First-principles data

At the DFT (r2SCAN) level, rhombohedral ThCr3Cs2O12 in R32, No. 155 shows a magnetization M of 0.00 μB/atom.